First-principles data

Ga₂O₃ in the amorphous phase, O atom (bonded to 3 Ga; 3.46 Å from the defect) (the lower in coupling of 2 such) at an O vacancy (charge +2; the missing O was bonded to 3 Ga; nearest metals Ga at 1.6 Å, Ga at 2.0 Å, Ga at 2.1 Å, Ga at 3.6 Å and Ga at 3.6 Å) | HSE06 on r2SCAN geometries (remark: such values missed their lab check; a learned potential made the glass; includes a lasting rearrangement of the glass) | ¹⁷O quadrupolar coupling constant C_Q: 6.22 MHz
amorphous InGaZnO_x (In/Ga/Zn molar ratio 1/3/6), O atom (bonded to 1 In and 3 Zn; to 1 In and 2 Zn without the defect; 2.55 Å from the defect) at an O vacancy holding one H (charge -1; as H on metal; the missing O was bonded to 1 In, 1 Ga and 2 Zn; nearest metals Zn at 1.5 Å, Ga at 1.7 Å, Zn at 2.0 Å, In at 2.6 Å and Ga at 3.5 Å) | LAK on r2SCAN geometries (remark: such values missed their lab check; a learned potential made the glass; metals trap two of the electrons, and in HSE06 such forms are almost never as stable as charge +1) | ¹⁷O quadrupolar coupling constant C_Q: 4.20 MHz
amorphous InZnO_x (In/Zn = 1/5), O atom (bonded to 4 Zn; 3.53 Å from the defect) at an O vacancy (charge +2; the missing O was bonded to 4 Zn; nearest metals Zn at 1.9 Å, Zn at 2.0 Å, Zn at 2.1 Å, Zn at 2.9 Å and Zn at 3.3 Å) | LAK on r2SCAN geometries (remark: such values missed their lab check; a learned potential made the glass) | ¹⁷O quadrupolar coupling constant C_Q: -2.50 MHz
amorphous InGaZnO_x (In/Ga/Zn molar ratio 1/4/1), O atom (of a hydroxyl; neighbours Ga at 1.89 Å (which has 4 O), In at 2.35 Å (6 O), Zn at 2.38 Å (5 O); H at 0.970 Å; 0.97 Å from the defect) at interstitial H (charge +1; as a hydroxyl; nearest metals Ga at 2.4 Å, In at 2.7 Å, Ga at 3.0 Å, Zn at 3.1 Å and Ga at 3.4 Å) | HSE06 on r2SCAN geometries (remark: such values missed their lab check; a learned potential made the glass; the sign means little, as η is near 1) | ¹⁷O quadrupolar coupling constant C_Q: -6.34 MHz | EFG asymmetry parameter η: 0.94
amorphous InGaZnO_x (In/Ga/Zn molar ratio 1/1/2), O atom (bonded to 2 In and 1 Ga; 3.91 Å from the defect) at an O vacancy holding two H (charge +2; as one H on metal and a hydroxyl; the missing O was bonded to 1 In, 1 Ga and 2 Zn; nearest metals Zn at 2.0 Å, Zn at 2.0 Å, In at 2.2 Å, Ga at 2.4 Å and Zn at 3.4 Å) | HSE06 on r2SCAN geometries (remark: such values missed their lab check; a learned potential made the glass) | ¹⁷O quadrupolar coupling constant C_Q: 6.06 MHz
amorphous Ga-Zn oxide (Ga:Zn = 1:2), O atom (bonded to 1 Ga and 2 Zn; to 1 Ga and 3 Zn without the defect; 3.89 Å from the defect) at an O vacancy (charge 0; the missing O was bonded to 4 Zn; nearest metals Zn at 1.7 Å, Zn at 1.8 Å, Zn at 2.0 Å, Zn at 3.1 Å and Zn at 3.3 Å) | LAK on r2SCAN geometries (remark: such values missed their lab check; a learned potential made the glass) | ¹⁷O quadrupolar coupling constant C_Q: 3.95 MHz
amorphous InGaZnO_x (In/Ga/Zn molar ratio 3/1/1), O atom (bonded to 3 In and 1 Zn; 3.95 Å from the defect) at an O vacancy holding one H (charge +1; as H on metal; the missing O was bonded to 3 In and 1 Zn; nearest metals In at 2.1 Å, In at 2.2 Å, Zn at 2.2 Å, In at 2.4 Å and Ga at 2.9 Å) | r2SCAN (remark: such values missed their lab check; a learned potential made the glass) | ¹⁷O quadrupolar coupling constant C_Q: -1.16 MHz | EFG asymmetry parameter η: 0.49
amorphous InGaO_x (In/Ga = 1/5), O atom (bonded to 3 Ga; 2.83 Å from the defect) at interstitial H (charge -1; as H on metal; nearest metals Ga at 1.5 Å, Ga at 3.0 Å, Ga at 3.0 Å, Ga at 3.2 Å and Ga at 3.3 Å) | r2SCAN (remark: such values missed their lab check; a learned potential made the glass; usually not the lowest form at this charge) | ¹⁷O quadrupolar coupling constant C_Q: 3.39 MHz | EFG asymmetry parameter η: 0.56
amorphous GaZnO_x (Ga/Zn = 1/1), O atom (bonded to 2 Ga and 1 Zn; 2.53 Å from the defect) at an O vacancy holding one H (charge -1; as H on metal; the missing O was bonded to 1 Ga and 3 Zn; nearest metals Zn at 1.7 Å, Ga at 1.7 Å, Zn at 1.8 Å, Zn at 2.1 Å and Zn at 3.7 Å) | r2SCAN (remark: such values missed their lab check; a learned potential made the glass; it may ionize in a larger cell; metals trap two of the electrons) | ¹⁷O quadrupolar coupling constant C_Q: 4.81 MHz | EFG asymmetry parameter η: 0.27
amorphous InGaO_x (In/Ga = 2/1), O atom (bonded to 3 In and 1 Ga; 3.48 Å from the defect) at interstitial H (charge -1; as a hydroxyl; nearest metals Ga at 2.3 Å, Ga at 2.4 Å, In at 2.6 Å, In at 2.8 Å and Ga at 3.0 Å) | LAK on r2SCAN geometries (remark: such values missed their lab check; a learned potential made the glass; it may ionize in a larger cell; metals trap two of the electrons, and in HSE06 such forms are almost never as stable as charge +1; includes a lasting rearrangement of the glass) | ¹⁷O quadrupolar coupling constant C_Q: -2.97 MHz
In₂O₃ in the amorphous phase, O atom (bonded to 3 In; 2.93 Å from the defect) at an O vacancy with one H 2.1 Å away (charge -1; as H on metal; the missing O was bonded to 3 In; the metals nearest to the vacant site are In at 1.6 Å, In at 1.8 Å, In at 2.1 Å, In at 3.6 Å and In at 3.8 Å) | r2SCAN (remark: such values missed their lab check; a learned potential made the glass; it may ionize in a larger cell; metals trap two of the electrons, and in HSE06 such forms are almost never as stable as charge +1) | ¹⁷O quadrupolar coupling constant C_Q: 4.58 MHz | EFG asymmetry parameter η: 0.55
amorphous GaZnO_x (Ga/Zn = 1/5), O atom (bonded to 1 Ga and 3 Zn at 1.87 to 2.09 Å) (the higher in coupling of 2 such), pristine, quenched model 4 | r2SCAN with semicore states (remark: such values missed their lab check; a learned potential made the glass; the sign means little, as η is near 1) | ¹⁷O quadrupolar coupling constant C_Q: 2.72 MHz
amorphous InZnO_x (In/Zn = 1/2), O atom (bonded to 2 In and 1 Zn at 1.87 to 2.19 Å), pristine, quenched model 7 | r2SCAN with semicore states (remark: such values missed their lab check; a learned potential made the glass) | ¹⁷O quadrupolar coupling constant C_Q: -3.21 MHz
amorphous In-Zn oxide (In:Zn = 5:1), O atom (bonded to 2 In and 2 Zn; 3.53 Å from the defect) at an O vacancy holding two H (charge +2; as one H on metal and a hydroxyl; the missing O was bonded to 3 In; nearest metals In at 2.0 Å, In at 2.1 Å, In at 2.3 Å, Zn at 3.4 Å and In at 3.6 Å) | HSE06 on r2SCAN geometries (remark: such values missed their lab check; a learned potential made the glass) | ¹⁷O quadrupolar coupling constant C_Q: 2.17 MHz
amorphous InGaZnO_x (In/Ga/Zn molar ratio 1/2/1), O atom (bonded to 3 Ga and 1 Zn at 1.87 to 2.28 Å), pristine, quenched model 7 | r2SCAN with semicore states (remark: such values missed their lab check; a learned potential made the glass) | ¹⁷O quadrupolar coupling constant C_Q: 3.18 MHz
amorphous InGaZnO_x (In/Ga/Zn molar ratio 2/3/1), O atom (bonded to 3 Ga; 3.84 Å from the defect) at interstitial H (charge -1; as a hydroxyl; nearest metals Ga at 2.3 Å, Ga at 2.3 Å, Ga at 2.7 Å, In at 2.8 Å and In at 2.9 Å) | LAK on r2SCAN geometries (remark: such values missed their lab check; a learned potential made the glass; metals trap two of the electrons, and in HSE06 such forms are almost never as stable as charge +1) | ¹⁷O quadrupolar coupling constant C_Q: 5.30 MHz
amorphous InGaZnO_x (In/Ga/Zn molar ratio 10/1/1), O atom (bonded to 4 In; 3.15 Å from the defect) at an O vacancy (charge 0; the missing O was bonded to 4 In; nearest metals In at 1.4 Å, In at 2.1 Å, In at 2.2 Å, In at 2.5 Å and In at 3.8 Å) | LAK on r2SCAN geometries (remark: such values missed their lab check; a learned potential made the glass; it may ionize in a larger cell) | ¹⁷O quadrupolar coupling constant C_Q: -1.76 MHz
amorphous InGaZnO_x (In/Ga/Zn molar ratio 3/2/1), O atom (bonded to 2 In and 1 Ga; 3.11 Å from the defect) at an O vacancy (charge +2; the missing O was bonded to 1 In and 2 Ga; nearest metals In at 2.2 Å, Ga at 2.4 Å, Ga at 3.2 Å, In at 3.7 Å and Ga at 3.8 Å) | LAK on r2SCAN geometries (remark: such values missed their lab check; a learned potential made the glass) | ¹⁷O quadrupolar coupling constant C_Q: 3.18 MHz
amorphous InGaZnO_x (In/Ga/Zn molar ratio 2/1/1), O atom (neighbours Ga at 1.82 Å (which has 4 O), In at 2.25 Å (6 O), In at 2.31 Å (6 O), In at 2.39 Å (6 O); 2.19 Å from the defect) at an O vacancy (charge +2; the missing O was bonded to 2 In and 1 Ga; nearest metals In at 2.0 Å, In at 2.3 Å, Ga at 2.5 Å, In at 3.1 Å and In at 3.4 Å) | LAK on r2SCAN geometries (remark: such values missed their lab check; a learned potential made the glass; includes a lasting rearrangement of the glass) | ¹⁷O quadrupolar coupling constant C_Q: -3.24 MHz | EFG asymmetry parameter η: 0.76
amorphous InGaZnO_x (In/Ga/Zn molar ratio 5/1/3), O atom (bonded to 3 In at 2.08 to 2.17 Å), pristine, quenched model 6 | LAK on r2SCAN geometries (remark: such values missed their lab check; a learned potential made the glass) | ¹⁷O quadrupolar coupling constant C_Q: 4.57 MHz
amorphous InZnO_x (In/Zn = 2/1), O atom (bonded to 2 In and 2 Zn; 2.55 Å from the defect) at an O vacancy (charge 0; the missing O was bonded to 4 In; nearest metals In at 1.4 Å, In at 2.0 Å, In at 2.4 Å, In at 2.8 Å and Zn at 3.7 Å) | r2SCAN (remark: such values missed their lab check; a learned potential made the glass) | ¹⁷O quadrupolar coupling constant C_Q: 2.77 MHz | EFG asymmetry parameter η: 0.24
amorphous InGaO_x (In/Ga = 1/2), O atom (neighbours Ga at 1.87 Å (which has 4 O), Ga at 1.89 Å (4 O), Ga at 1.93 Å (4 O); 1.67 Å from the defect) at an O vacancy (charge +2; the missing O was bonded to 1 In and 2 Ga; nearest metals Ga at 2.0 Å, Ga at 2.1 Å, In at 2.2 Å, Ga at 3.3 Å and Ga at 3.5 Å) | HSE06 on r2SCAN geometries (remark: such values missed their lab check; a learned potential made the glass) | ¹⁷O quadrupolar coupling constant C_Q: 6.16 MHz | EFG asymmetry parameter η: 0.36
amorphous InGaO_x (In/Ga = 3/1), O atom (bonded to 2 In and 2 Ga; 3.84 Å from the defect) at interstitial H (charge -1; as H on metal; nearest metals Ga at 1.7 Å, In at 2.0 Å, Ga at 2.6 Å, In at 3.6 Å and Ga at 3.7 Å) | HSE06 on r2SCAN geometries (remark: such values missed their lab check; a learned potential made the glass; usually not the lowest form at this charge) | ¹⁷O quadrupolar coupling constant C_Q: -3.15 MHz
amorphous InGaO_x (In/Ga = 1/1), O atom (bonded to 2 In and 1 Ga; 3.58 Å from the defect) at an O vacancy (charge +2; the missing O was bonded to 2 In and 1 Ga; nearest metals In at 2.1 Å, In at 2.7 Å, Ga at 3.0 Å, Ga at 3.0 Å and Ga at 3.2 Å) | LAK on r2SCAN geometries (remark: such values missed their lab check; a learned potential made the glass; includes a lasting rearrangement of the glass) | ¹⁷O quadrupolar coupling constant C_Q: 5.52 MHz
amorphous InGaZnO_x (In/Ga/Zn molar ratio 1/1/4), O atom (bonded to 1 In and 3 Zn; 2.82 Å from the defect) at an O vacancy with one H 4.2 Å away (charge -1; as H on metal; the missing O was bonded to 1 In and 3 Zn; the metals nearest to the vacant site are Ga at 1.5 Å, In at 1.8 Å, Zn at 2.5 Å, Zn at 2.6 Å and Zn at 3.3 Å) | LAK on r2SCAN geometries (remark: such values missed their lab check; a learned potential made the glass; metals trap two of the electrons, and in HSE06 such forms are almost never as stable as charge +1) | ¹⁷O quadrupolar coupling constant C_Q: -1.82 MHz
amorphous GaZnO_x (Ga/Zn = 5/1), O atom (bonded to 3 Ga; 2.73 Å from the defect) at an O vacancy holding one H (charge +1; as H on metal; the missing O was bonded to 2 Ga and 1 Zn; nearest metals Ga at 1.7 Å, Zn at 2.0 Å, Ga at 2.5 Å, Ga at 2.8 Å and Ga at 3.2 Å) | HSE06 on r2SCAN geometries (remark: such values missed their lab check; a learned potential made the glass) | ¹⁷O quadrupolar coupling constant C_Q: 5.97 MHz
amorphous InZnO_x (In/Zn = 1/3), O atom (bonded to 1 In and 3 Zn; 3.41 Å from the defect) at interstitial H (charge -1; as a hydroxyl; nearest metals Zn at 2.5 Å, Zn at 2.6 Å, Zn at 2.7 Å, Zn at 2.7 Å and Zn at 2.8 Å) | LAK on r2SCAN geometries (remark: such values missed their lab check; a learned potential made the glass; it may ionize in a larger cell; metals trap two of the electrons, and in HSE06 such forms are almost never as stable as charge +1; includes a lasting rearrangement of the glass; the sign means little, as η is near 1) | ¹⁷O quadrupolar coupling constant C_Q: 1.80 MHz
amorphous InZnO_x (In/Zn = 1/1), O atom (bonded to 2 In and 2 Zn; 3.31 Å from the defect) at an O vacancy (charge 0; the missing O was bonded to 1 In and 2 Zn; nearest metals Zn at 1.4 Å, Zn at 1.7 Å, In at 1.9 Å, Zn at 3.4 Å and Zn at 3.5 Å) | HSE06 on r2SCAN geometries (remark: such values missed their lab check; a learned potential made the glass) | ¹⁷O quadrupolar coupling constant C_Q: -1.89 MHz
amorphous InGaZnO_x (In/Ga/Zn molar ratio 1/3/2), O atom (bonded to 1 In, 2 Ga and 1 Zn; 3.99 Å from the defect) at interstitial H (charge +1; as a hydroxyl; nearest metals Zn at 2.2 Å, Zn at 2.4 Å, In at 2.6 Å, Zn at 2.6 Å and Ga at 2.9 Å) | r2SCAN (remark: such values missed their lab check; a learned potential made the glass; the sign means little, as η is near 1) | ¹⁷O quadrupolar coupling constant C_Q: -2.06 MHz | EFG asymmetry parameter η: 0.94
amorphous In-Ga-Zn oxide (In:Ga:Zn = 4:1:1), O atom (bonded to 2 In and 1 Ga at 1.85 to 2.17 Å), defect-free, quenched sample 7 | r2SCAN with semicore states (remark: such values missed their lab check; a learned potential made the glass) | ¹⁷O quadrupolar coupling constant C_Q: 5.21 MHz
amorphous GaZnO_x (Ga/Zn = 2/1), O atom (bonded to 3 Ga and 1 Zn; to 2 Ga and 2 Zn without the defect; 2.42 Å from the defect) at an O vacancy holding one H (charge +1; as H on metal; the missing O was bonded to 3 Ga; nearest metals Ga at 1.8 Å, Ga at 1.9 Å, Ga at 2.8 Å, Ga at 3.5 Å and Ga at 3.7 Å) | r2SCAN (remark: such values missed their lab check; a learned potential made the glass; includes a lasting rearrangement of the glass) | ¹⁷O quadrupolar coupling constant C_Q: -1.82 MHz | EFG asymmetry parameter η: 0.61